DFT results

Calculations on AlF* dissociation to Al* and F* on the Ru(0001) surface with harmonic transition-state theory on r²SCAN+rVV10//rev-vdW-DF2 (remark: the same calculation in rev-vdW-DF2 missed its lab check on barriers) yield a log10 of the forward rate constant in s⁻¹ at 200 °C of -8.1, a log10 of the forward rate constant in s⁻¹ at 300 °C of -4.5, a log10 of the forward rate constant in s⁻¹ at 400 °C of -2.0, a common logarithm of the rate constant of the back reaction in s⁻¹ per site, at 300 °C and unit coverages of 10.0 and a reactive sticking coefficient at 300 °C (log10) of 0.0. With r²SCAN with HSE06 band edges, we obtain for As on Si's site in β-Si3N4 (P63/m) (remark: this method missed its lab check on levels) a ZPL (e⁻ capture at q = 0) of 3.12 eV, a reorganization energy for electron capture by the q = 0 defect of 2.15 eV, an average phonon energy for electron capture in charge state 0 of 61 meV, a classical electron capture barrier for charge state 0 of 0.11 eV and an emission FWHM at 300 K for electron capture in charge state 0 of 0.94 eV. Calculations on an In atom (neighbours O at 2.05, 2.15, 2.19, 2.19, 2.35 and 2.64 Å; nearest metal Ga at 3.04 Å; 3.16 Å from the defect) at interstitial H (charge +1; as a hydroxyl; nearest metals In at 2.5 Å, In at 2.7 Å, In at 2.7 Å, Ga at 2.8 Å and Ga at 2.9 Å) in amorphous In-Ga-O with In:Ga = 3:1 with LAK ΔSCF on r²SCAN geometries (remark: not checked against measurements; a learned potential made the glass; includes a lasting rearrangement of the glass; without the cell's charged background, about 0.2 eV higher per unit of positive charge) yield an In 3d core-level binding energy shift relative to the In average in the defect-free film of 0.13 eV. With HSE06-D3(BJ)//r²SCAN+rVV10, we obtain for the etch step (*O)SiF3 + SF4(g) → *OSF3 + SiF4(g) (SF4 breaking the last Si-O back bond; once the site has reacted with 2 HF) on OH-functionalized amorphous SiO₂ at 4.1 OH/nm² (Si site with initial Si-F bond lengths of 1.56, 1.57 and 1.57 Å and Si-O of 1.60 Å, cleavage of the 1.60 Å bond, 1.45 nm² surface cell) (remark: r2SCAN+rVV10 missed its lab check on barriers; a better way to the gas may need less; one patch of a glass that a learned potential made; one site of one small amorphous model; the surface is metastable, as it has a lower form) a maximum energy increase from any state to any later state along the reaction path, counting desorption of 0.79 eV. Calculations on an In atom (with a share of the trapped electrons; neighbours O at 2.13, 2.17 and 2.17 Å; nearest metal Ga at 2.63 Å; 3.52 Å from the defect) at interstitial H (charge -1; as a hydroxyl; nearest metals Zn at 2.6 Å, Ga at 2.6 Å, Ga at 2.7 Å, In at 3.3 Å and In at 3.3 Å) in amorphous In-Ga-Zn oxide (In:Ga:Zn = 1:3:2) with LAK ΔSCF on r²SCAN geometries (remark: not checked against measurements; a learned potential made the glass; metals trap two of the electrons, and in HSE06 such forms are almost never as stable as charge +1; without the cell's charged background, about 0.2 eV higher per unit of positive charge) yield an In 3d core-level binding energy shift relative to the In average in the defect-free film of -0.51 eV. With harmonic transition-state theory on RPBE//rev-vdW-DF2, we obtain for the decomposition Rh(CH₂CHCH₂)* → Rh(CH₂CCH₂)* + H* over MnP-structured RhSi (011), Si termination, axes b < a < c (remark: the barrier may be too low, as DFT didn't follow the whole path) a log10 of the forward rate constant in s⁻¹ at 200 °C of 0.4, a log10 of the forward rate constant in s⁻¹ at 300 °C of 2.8, a log10 of the forward rate constant in s⁻¹ at 400 °C of 4.5 and a common logarithm of the rate constant of the back reaction in s⁻¹ per site, at 300 °C and unit coverages of 10.9. With ωB97M-V//ωB97X-D3(BJ), we obtain for gaseous Mo(SiClF2)Cl3 a spin multiplicity of the ground state of 3. With r²SCAN+rVV10, we obtain for the etch step *Hf + *OH + HF(g) → *Hf-F + H2O(g) (HF turning OH into H2O) on amorphous HfO2 with 6.7 OH per nm² (1.19 nm² cell) (remark: not checked against measurements; one patch of a glass that a learned potential made; other bonds change too) an energy barrier referenced to an intermediate of 0.32 eV, an ETS − E_separated reactants of -0.85 eV and an activation energy of the reverse reaction, measured from the adsorbed products of 0.70 eV. Calculations on a regular near-interfacial C-C bond in SiO₂-on-4H-SiC model 4 (polar basal planes) (1.1 Å into the 4H-SiC from interface 1, the Si face, (0001), of 4H-SiC against SiO2, at a site bonded to 1 C + 3 Si) with HISS (remark: one site in one model; shallow levels aren't counted) yield a stable charge state across the 4H-SiC band gap of 0.00 e. With transition-state theory on HSE06-D3(BJ)//r²SCAN+rVV10, we obtain for tetrakis(dimethylamido)zirconium adsorbed on hydroxylated monoclinic ZrO2(-111), with 4.5 bridging OH per nm² (1.33 nm² cell, gas at 10 Pa) (remark: not checked against measurements; includes a rearrangement of the surface) a lg θeq for molecular adsorption at 250 °C, with no reactions considered of 0.0. Calculations on a Si dangling bond (backed by two Si and one Ge, a centre of the Pb family) near the interface of SiO2 on Si0.75Ge0.25(001) strained to Si (0.9 Å into the Si0.75Ge0.25 from interface 1, total charge 0, reaction: Si-H → H in one of that atom's back bonds) with HISS (remark: one path at one site in one model; the same calculation in HSE06 missed its lab check) yield a forward barrier height of 1.95 eV, a backward barrier of 0.13 eV and an energy of the final state relative to the initial state of 1.82 eV. Calculations on the Alᵢ defect in molybdenite (molybdenum disulphide) (No. 194) with r²SCAN+rVV10 yield a Bader charge of the Al atom in charge state +3 of 2.38 e, a Bader charge of the Al atom in charge state +2 of 2.26 e and a Bader charge of the Al atom in charge state +1 of 2.12 e. Calculations on an O atom (neighbours Zn at 1.91 Å (which has 4 O), Ga at 1.94 Å (4 O), Zn at 1.95 Å (4 O), Zn at 2.00 Å (3 O); 2.83 Å from the defect) at an O vacancy holding one H (charge +1; as H on metal; the missing O was bonded to 4 Zn; nearest metals Zn at 1.8 Å, Zn at 1.9 Å, Zn at 1.9 Å, Zn at 2.7 Å and Ga at 3.8 Å) in amorphous Ga-Zn-O with Ga:Zn = 1:5 with r2SCAN meta-GGA (remark: such values missed their lab check; a learned potential made the glass; the sign means little, as η is near 1) yield a ¹⁷O quadrupolar coupling constant C_Q of -2.05 MHz and an asymmetry parameter η of the electric field gradient tensor of 0.97. Calculations on the V_Si defect in Pd₂Si (palladium silicide) (No. 189) with RPBE + transition-state theory with r²SCAN vibrations (remark: the same calculation in r2SCAN missed its lab check on diffusion in compounds; the vibrations may not be converged with the k-points; a lower path may exist; the crystal distorts easily, so it may depend on the cell; may be far off, as the crystal is nearly unstable) yield a log₁₀(Dd / cm² s⁻¹) of the defect itself at 300 °C, perpendicular to the c axis of -18.8. With optB88-vdW//rev-vdW-DF2, we obtain for the CHC adlayer on Mo/Si-terminated t-MoSi₂(110) (A = 1.25 nm²) (remark: not checked against measurements; the surface itself rearranges; at best metastable in rev-vdW-DF2) a mean formation energy per adsorbate at 9.6 per nm², against CH₄(g) and H₂(g) of 3.76 eV. With LAK ΔSCF on r²SCAN geometries, we obtain for a Zn atom (with a share of the trapped electrons; neighbours O at 1.94, 1.94 and 2.37 Å; nearest metal Ga at 2.36 Å; 1.82 Å from the defect) at an O vacancy holding one H (charge -1; as H on metal; the missing O was bonded to 2 Ga and 2 Zn; nearest metals Ga at 1.3 Å, Zn at 1.8 Å, Zn at 2.0 Å, Zn at 3.1 Å and Ga at 3.6 Å) in amorphous In-Ga-Zn oxide (In:Ga:Zn = 1:3:6) (remark: not checked against measurements; a learned potential made the glass; metals trap two of the electrons, and in HSE06 such forms are almost never as stable as charge +1; includes a lasting rearrangement of the glass; without the cell's charged background, about 0.2 eV higher per unit of positive charge) a Zn 2p core-level binding energy shift relative to the Zn average in the defect-free film of 0.32 eV. With r²SCAN-D4//ωB97X-D3(BJ), we obtain for Mn(CO)₅⁺ formation from gas-phase MnCl(CO)₅ (e⁻ + MnCl(CO)₅ → Mn(CO)₅⁺ + Cl + 2e⁻) (remark: not checked against measurements) a thermochemical threshold at 0 K of 10.96 eV. With PBE0-D3(BJ)//ωB97X-D3(BJ), we obtain for gaseous Ir(OAc)2 (name: bis(acetato)iridium) (remark: not checked against measurements) a vertical ionization energy of 8.02 eV, an IE_ad of 7.85 eV, a VEA of 1.00 eV, an adiabatic electron affinity (AEA) of 1.11 eV and an anion VDE of 1.29 eV. With HSE06 (relaxed in HSE06), we obtain for O interstitial in amorphous InGaZnO₄ (cooling rate 270 K/ps) (at a site where it rests at charge 0 as a peroxide ion, with O bonded to Zn at 2.00 Å, In at 2.07 Å, Ga at 2.30 Å, and O bonded to Ga at 1.95 Å, In at 2.31 Å, In at 2.56 Å, Fermi level at the conduction band minimum, against ½O2) (remark: a learned potential made the glass; not checked against measurements, and a related check on crystals missed; one site in one model; includes a lasting rearrangement of the glass) an E_f (q = -2) of -0.99 eV. Calculations on a Zn atom (bonded to 4 O at 1.90 to 2.05 Å) (the lower in coupling of 2 such) in amorphous In-Ga-Zn oxide (In:Ga:Zn = 3:1:2) (defect-free, quenched sample 4) with r²SCAN with semicore states (remark: such values missed their lab check; a learned potential made the glass; the sign means little, as η is near 1) yield a C_Q (e²qQ/h) of ⁶⁷Zn of 19.5 MHz. Calculations on CC(O)O on Rh(211) with optB88-vdW//rev-vdW-DF2 (remark: the same calculation in rev-vdW-DF2 missed its lab check) yield a formation energy taking CH₄(g), H₂O(g) and H₂(g) as reference states of 2.56 eV. Calculations on Lu₂NiSn₆ (No. 65) (crystal structure from r2SCAN, cell edges a, c, b in order of increasing length) with HSE06 + Boltzmann transport with a constant mean free path (remark: the same calculation in r2SCAN missed its lab check; so anisotropic that a polycrystal's value can lie far from the mean) yield a Hall carrier density at 295 K from the absolute value of the average Hall coefficient of 1.77 ×10²² cm⁻³ and a Hall mobility per nm of mean free path at 295 K of 1.89 cm² V⁻¹ s⁻¹. Calculations on Al on Ce's site in ceria (CeO2) (Fm-3m) with DD-RSH-CAM yield a shortest Al–O separation, defect charge +3 of 1.83 Å, a magnitude of the Al displacement from its lattice site for defect charge +3 of 0.95 Å, a shortest Al–O separation, defect charge +2 of 1.84 Å, a magnitude of the Al displacement from its lattice site for defect charge +2 of 0.93 Å, a shortest Al–O separation, defect charge +1 of 1.88 Å and a magnitude of the Al displacement from its lattice site for defect charge +1 of 0.78 Å. With ωB97M-V//ωB97X-D3(BJ), we obtain for the gas-phase dissociative ionization e⁻ + SiMe(OMe)3 → SiMe(OMe)2⁺ + OCH3 + 2 e⁻ (remark: not checked against measurements) a thermochemical threshold at 0 K of 11.08 eV. Calculations on a Si atom (bonded to 3 H and N) of intact adsorbed SiH3(NEt2) on pristine RuAl (110) facet (at a coverage of 1.00/nm²) with r²SCAN on r²SCAN+rVV10 geometries (remark: at best metastable, as a reacted form is lower; the hole is probably overscreened in this small cell; a charge-transfer final state, so the main line may lie higher) yield a QTAIM charge of Si in the presence of the core hole, including the hole's charge of 1.99 e and a Bader electron gain ΔN of the adsorbate in response to core ionization (overestimates the transferred charge) of 0.44. Calculations on HCl-mediated Ti–O bond scission in the TiO₂ model cluster TiF₃-OTi(OH)₃ in water (route starting with metal binding of the new group, in 1 M pre-associated etchant with 3 extra explicit solvent waters) with PBE0-D3(BJ)/SMD//B3LYP-D4 (remark: this method missed its lab check; includes the metal's uptake of water; the metal may hold too few waters; forms with a further bridge, which can be much lower, were left out) yield a G(product complex) − G(separated reactants) at 25 °C of -4.5 kJ mol⁻¹. With HSE06+D3(BJ)//r²SCAN+rVV10, we obtain for a cluster of 4 Pt atoms on pristine, unpassivated wurtzite ZnO(10-10) (most stable configuration found, no reaction with the surface) (remark: the same calculation in r2SCAN+rVV10 missed its lab check; rests on an intact structure that is metastable against reacting with the surface) an average adatom–adatom binding energy per atom of the cluster, isolated-adatom reference (positive = attractive) of 1.11 eV, a binding energy per atom relative to free atoms (positive = bound) of 3.88 eV and a fragmentation energy, N → 2 + 2 atoms, both fragments adsorbed of 2.42 eV. Calculations on the gas-phase reaction Pt(dmae)2 → Pt(dmae) + dmae (dmae: 2-dimethylaminoethoxo) with PBE0-D3(BJ) yield a length of the Pt-O bond to the dissociating ligand before dissociation of 2.004 Å, a length of the Pt-N bond to the dissociating ligand before dissociation of 2.047 Å, a summed Wiberg-Mayer bond order to the departing ligand of 0.91, a q_Bader(leaving ligand) in the reactant of -0.39 e and an electronic bond dissociation energy without fragment relaxation of 558 kJ mol⁻¹. With HSE06 hybrid DFT, we obtain for the Oᵢ defect in rutile magnesium fluoride (No. 136) a shortest O–F separation, defect charge +1 of 1.37 Å, a shortest O–F separation, defect charge 0 of 1.44 Å and a shortest O–Mg separation, defect charge -1 of 2.00 Å. With ωB97M-V//ωB97X-D3(BJ), we obtain for the gas-phase ligand exchange IrF6 + BCl3 → IrClF5 + BCl2F (remark: not checked against measurements; strong spin-orbit coupling is left out) a transition-state enthalpy at 298 K (relative to the separated reactants, quartet path, step 1 of 2) of 25.9 kJ/mol. With HISS, we obtain for fluorine interstitial defect in amorphous In-Ga-Zn oxide of metal composition In:Ga:Zn = 1:1:4 (site where it relaxes to a fluoride ion in charge state -1, d(F–Zn) = 2.05, 2.18 Å, d(F–In) = 2.14 Å, EF = E_CBM, μ_F = ½E(F₂)) (remark: a learned potential made the glass; not checked against measurements; one site in one model; includes a lasting rearrangement of the glass) an E_f (q = -1) of -3.73 eV. Calculations on the gas-phase dissociative ionization e⁻ + Nb(NtBu)(OH) → Nb(OH) + NtBu⁺ (rearranged) + 2 e⁻ with B2GP-PLYP-D3(BJ)//ωB97X-D3(BJ) (remark: not checked against measurements; a ground state's spin is unsure) yield a thermochemical threshold at 0 K of 11.71 eV.